Compound; Case; Method; Remark; Result
a-SiO2 (4.1 Si-CH3/nm²); "surface O atom (bonded to 2 Si; 4.0 Å below the adsorbate-free surface's top heavy atom) beside reacted Hf(OiPr)4 (split into C9H21HfO3 (on O) and C3H7O (on Si)), surface coverage 0.34 nm⁻²"; PBEsol ΔSCF on r2SCAN+rVV10 geometries; "its lab check passed, but had no case like this; one small patch, and a learned potential made the glass; other products may be lower"; "O 1s core ionization energy (relative to the vacuum level of the surface with no adsorbate, calibrated using one experimental peak) 537.38 eV; O 1s BE shift from the substrate signal 0.08 eV"
hydroxylated monoclinic ZrO2(-111), with 4.5 bridging OH per nm²; O atom (bonded to S) of intact adsorbed MeSO3H, coverage 0.75 per nm²; HSE06 ΔSCF on r2SCAN+rVV10 geometries; "its lab check passed, but had no case like this; at best metastable, as a reacted form is lower; a bond of the surface opens"; "O 1s core ionization energy (relative to the vacuum level of the surface with no adsorbate, calibrated using one experimental peak) 537.00 eV; O 1s BE shift from the substrate signal 2.37 eV"
Ge(100)-(2×1) with every dimer capped by one OH and one H, the OH groups aligned on one side of the row; "surface O atom (bonded to Ge, and to Ta of the adsorbate; level with the adsorbate-free surface's top heavy atom) beside the adsorbed product of the step O-H* + Ta(NMe2)5 → O-Ta(NMe2)4* + HNMe2, surface coverage 0.78 nm⁻²"; HSE06 ΔSCF on r2SCAN+rVV10 geometries; "its lab check passed, but had no case like this; the product may have lower forms"; O 1s core ionization energy (relative to the vacuum level of the surface with no adsorbate, calibrated using one experimental peak) 534.35 eV
HfO2(001) (monoclinic, aminated, 3.8 bridging NH2 + 3.8 bridging OH per nm²); "surface O atom (bonded to Hf, and to C of the adsorbate; accepting an H bond from O; 0.6 Å above the adsorbate-free surface's top heavy atom) beside reacted hexafluorobutadiene (split into C4F5 (on O) and F (on Hf)), surface coverage 0.95 nm⁻²"; HSE06 ΔSCF on r2SCAN+rVV10 geometries; "its lab check passed, but had no case like this; the surface is metastable, as it has a lower form; other products may be lower"; "O 1s core ionization energy (relative to the vacuum level of the surface with no adsorbate, calibrated using one experimental peak) 535.63 eV; O 1s BE shift from the substrate signal 0.93 eV"
bare Ta(110); "O atom (in CO; bonded to C, and to 3 Ta of the surface) of reacted CO2 (split into CO (on Ta) and O (on Ta)), coverage 0.81 per nm²"; r2SCAN ΔSCF on r2SCAN+rVV10 geometries; other products may be lower; O 1s core-level binding energy relative to EF (calibrated against one experimental peak) 532.33 eV
clean W(110) surface; "O atom (in C4H10AlO; bonded to C and Al, and to W of the surface) of the adsorbed product of the step AlMe2(OiPr) → AlMe(OiPr)* + Me*, surface coverage 0.88 nm⁻²"; RPBE ΔSCF on r2SCAN+rVV10 geometries; "its lab check passed, but had no case like this; the product may have lower forms"; O 1s core-level binding energy relative to EF (calibrated against one experimental peak) 531.65 eV
hydroxyl-covered β-Ga2O3(010) slab with 5.8 terminal and 5.8 bridging OH per nm² of surface; "surface O atom (bonded to 2 Ga, and to Ga of the adsorbate; 1.8 Å below the adsorbate-free surface's top heavy atom) beside the adsorbed product of the step O-GaEt2* + H2O → O-GaEt(OH)* + C2H6 (earlier: GaEt3 binds at O-H and loses Et as C2H6), surface coverage 0.73 nm⁻²"; r2SCAN ΔSCF on r2SCAN+rVV10 geometries; "its lab check passed, but had no case like this; the product may have lower forms"; "O 1s core ionization energy (relative to the vacuum level of the surface with no adsorbate, calibrated using one experimental peak) 536.05 eV; O 1s BE shift from the substrate signal 0.31 eV; O 1s CLS in the initial-state approximation, relative to the substrate peak 0.16 eV; final-state contribution to the O 1s core-level shift relative to the substrate peak 0.15 eV"
Ir(111), with a quarter layer of O in fcc hollows (2×2); "O atom (bonded to H and C; donating an H bond to O) of intact adsorbed EtCOOH, coverage 0.98 per nm²"; r2SCAN ΔSCF on r2SCAN+rVV10 geometries; "its lab check passed, but had no case like this; at best metastable, as a reacted form is lower"; O 1s core-level binding energy relative to EF (calibrated against one experimental peak) 533.15 eV
anatase TiO2(001) hydroxylated to 4.7 terminal OH groups/nm²; "surface O atom (bonded to Ti; accepting an H bond from N, accepting an H bond from O; 0.2 Å below the adsorbate-free surface's top heavy atom) beside reacted NEt3 (turned into C6H16N (with H from the slab, with no bond to the surface)), surface coverage 0.78 nm⁻²"; r2SCAN ΔSCF on r2SCAN+rVV10 geometries; "the real surface's full reconstruction is left out; other products may be lower"; "O 1s core ionization energy (relative to the vacuum level of the surface with no adsorbate, calibrated using one experimental peak) 535.25 eV; O 1s BE shift from the substrate signal -0.41 eV; O 1s CLS in the initial-state approximation, relative to the substrate peak -0.73 eV; final-state contribution to the O 1s core-level shift relative to the substrate peak 0.32 eV"
clean Cu(100) surface; "O atom (in OH; bonded to H, and to 4 Cu of the surface; one of 2 alike) of reacted H2O2 (split into 2 × OH (on Cu)), surface coverage 0.99 nm⁻²"; PBEsol ΔSCF on r2SCAN+rVV10 geometries; other products may be lower; O 1s core-level binding energy relative to EF (calibrated against one experimental peak) 531.51 eV
amorphous InGaZnO4 with 6.9 OH per nm²; "surface O atom (bonded to Ga, and to Al of the adsorbate; accepting an H bond from O; 1.2 Å below the adsorbate-free surface's top heavy atom) beside the adsorbed product of the step O-H* + O-AlEt2* → (O)2AlEt* + C2H6 (earlier: AlEt3 monomer binds at O-H and loses Et as C2H6), coverage 0.86 per nm²"; r2SCAN ΔSCF on r2SCAN+rVV10 geometries; "its lab check passed, but had no case like this; one small patch, and a learned potential made the glass; the surface is metastable, as it has a lower form; the product may have lower forms"; "O 1s core ionization energy (relative to the vacuum level of the surface with no adsorbate, calibrated using one experimental peak) 534.41 eV; O 1s BE shift from the substrate signal -0.14 eV; O 1s CLS in the initial-state approximation, relative to the substrate peak -0.72 eV; final-state contribution to the O 1s core-level shift relative to the substrate peak 0.58 eV"
Al2O3(1-102) (α phase, hydroxylated, terminal OH: 4.1 nm⁻², bridging OH: 4.1 nm⁻²); "O atom (bonded to H and C, and to Al of the surface; donating an H bond to O) of intact adsorbed acetic acid, surface coverage 0.82 nm⁻²"; PBEsol ΔSCF on r2SCAN+rVV10 geometries; a bond of the surface opens; "O 1s core ionization energy (relative to the vacuum level of the surface with no adsorbate, calibrated using one experimental peak) 537.67 eV; O 1s BE shift from the substrate signal 1.80 eV"
a-Al2O3 between two W(110) contacts (6.2 extra O/nm²); "O atom (bonded to 3 Al at 1.73 to 1.82 Å; 2.8 Å from the defect's centre; 3.3 Å into the amorphous Al2O3 from the electrode's outer plane) at N on O's site (1.2 Å outside the electrode's outer plane) in a stack"; r2SCAN ΔSCF; "atoms' shifts narrowly missed their lab check; one small model of the interface; the stack has a lower, rebuilt form; the oxide's binding energies are probably too high"; O 1s BE (vs. EF, calibrated to one measured line) 531.84 eV
bare Pt(111); O atom (bonded to C, and to Pt of the surface) of intact adsorbed acetic acid, coverage 0.94 per nm²; RPBE ΔSCF on r2SCAN+rVV10 geometries; -; O 1s core-level binding energy relative to EF (calibrated against one experimental peak) 531.78 eV
Si(111):H with a single H on every topmost Si atom; "O atom (in C3H7O; bonded to C, and to Si of the surface) of reacted acetone (turned into C3H7O (with H from the slab, on Si)), surface coverage 0.87 nm⁻²"; HSE06 ΔSCF on r2SCAN+rVV10 geometries; other products may be lower; O 1s core ionization energy (relative to the vacuum level of the surface with no adsorbate, calibrated using one experimental peak) 536.04 eV
pristine InP (110) facet; O atom (bonded to O, and to In of the surface) of intact adsorbed O2, surface coverage 0.68 nm⁻²; HSE06 ΔSCF on r2SCAN+rVV10 geometries; "its lab check passed, but had no case like this; a bond of the surface opens; less sure, as electrons probably drifted into a level that the hole pulls down"; O 1s core ionization energy (relative to the vacuum level of the surface with no adsorbate, calibrated using one experimental peak) 535.85 eV